DFT results

[PET-MAD-S 1.6 (machine-learned potential)] In6AlGaN8 in Pm: ΔH_f = -0.33 eV/atom
[PBE+D3(BJ)] WMoSSe3 in Pmn21, phosphorus-for-selenium substitution (site 2 of 3), x_P = 16.7%: lattice parameter a = 3.248 angstrom, b-axis lattice constant = 12.23 angstrom, c-axis length = 5.619 angstrom, doped-site bond distance d_avg, averaged over the 3 nearest neighbours = 2.417 angstrom, change in average atomic volume = -3.198 %
[GGA-PBEsol] Al2NP in R3m, neutral nitrogen vacancy, 28-atom supercell, referenced to the pure elements (remark: doubtful): defect formation enthalpy ΔH_f = 3.52 eV
[GGA-PBEsol] AgCu2Sn in Pmmn, (100) surface, 6.6 Å film (remark: doubtful): electronic density of states near the Fermi level (within about 0.2 eV) = 0.367 states/eV per atom
[GGA-PBEsol] YScInN3 in I4mm, (110) surface, 9.3 Å thick film: surface energy σ = 0.98 J m⁻²
[GGA-PBE] CsCl-type ScAg, (110) surface, 14.4 Å thick film: electronic density of states near the Fermi level (within about 0.2 eV) = 1.019 states/eV per atom
[GGA-PBEsol] Ge in P-3m1, substitutional gallium dopant, substituted fraction x = 1/36: lattice parameter a = 4.002 angstrom, c-axis length = 6.598 angstrom, doped-site bond distance d_avg, averaged over the 4 nearest neighbours = 2.439 angstrom, change in average atomic volume = -0.806 %
[LDA] Cu, (111) surface, 16.5 Å thick film (remark: doubtful: it includes the strain energy of another functional's geometry): surface energy σ = 1.75 J m⁻² [experimental value: Cu (Fm-3m): mean surface energy 1.67 J/m² (near melting point)]
[GGA-PBE] Ti2NbAlC2 in P3m1, neutral titanium vacancy (site 1 of 4), 48-atom supercell, referenced to the pure elements: defect formation enthalpy ΔH_f = 5.11 eV
[r²SCAN] TiMo3CN3 in P3m1, neutral Mo vacancy (site 2 of 3), 32-atom cell, from the pure elements: defect formation enthalpy ΔH_f = 4.24 eV
[GGA-PBE] zinc-blende ZnO: lattice parameter a = 4.618 angstrom [experimental value: a = 4.47 Å (zinc-blende)]
[GGA-PBEsol] MgZn3O4 in R3m, (11-20) surface, 6.4 Å film: valence band maximum below the vacuum level = 5.75 eV